First-principles data

BaCa₂OSn (P4/mmm) was studied in GGA-PBEsol, where its formation energy equals -1.55 eV per atom. Cu₂InSn (P3̄m1) (2/2 SL) was studied in optPBE-vdW (remark: doubtful: it includes the strain energy of another functional's geometry), where its formation energy equals 0.03 eV per atom. Within r²SCAN, ordered Hf₀.₅Ti₀.₅In₀.₅Al₀.₂₅Ga₀.₂₅ (Pmm2) (2/2 SL) is found to have an average distance from Ga to its 12 nearest neighbors of 2.888 angstrom. AsIn₂LiS₂ (I4̄m2) was studied in DFT-LDA, where its formation energy equals -0.77 eV per atom. Within r²SCAN, Cl₂O₄PbSb₂Sn (Amm2) is found to have an effective mass of electrons of 0.38 m_0. Cu2Zn2Ge (P-3m1) was studied in MACE-MPA-0 (machine-learned potential), where its formation energy equals 0.02 eV per atom. Within r²SCAN, Mo₂NiPt (P2/m) (4/4 SL) is found to have a theoretical VBM–CBM gap of 0.00 eV. Within HSE06+BSE, Y2CuAgO4 (P-6m2) (1 + 1 superlattice) is found to have a n at 589 nm including e–h interaction of 2.323. CoFeZr₄ (I422) was studied in HSE, where its theoretical VBM–CBM gap equals 0.00 eV. ordered Ba₀.₅Sr₀.₅NiSn (P2₁/m) (2/2 SL) was studied in GGA-PBEsol, where its density of states within about 0.4 eV of the Fermi energy equals 0.542 states/eV per atom. Within GGA-PBEsol, Ru4SiGe (P21/c) (2 + 2 superlattice) is found to have a volume of 13.2 Å³/atom. Within rSCAN, GaGeSc₂Ti₂ (P4mm) (1/1 SL) is found to have a net magnetic moment μ of 0.26 Bohr magnetons per atom. Within DFT-LDA, TiSe (P-6m2) is found to have a density of states within about 0.4 eV of the Fermi energy of 0.439 states/eV per atom. Al₂LaO₆Y (P4/mmm) (2/2 SL) was studied in DSH, where its median optical transition energy E_med equals 11.66 eV. Within GGA-PBEsol, HfS₂Se₂V (P3̄m1) (2/2 SL) is found to have a density of states within about 0.4 eV of the Fermi energy of 0.525 states/eV per atom, a spin polarization around the Fermi energy of 74.19 % and a maximum site-projected spin moment of 1.564 μB. Ir₃Ni₂Pt (P3m1) was studied in vdW-DF-cx, where its net magnetic moment μ equals 0.25 Bohr magnetons per atom.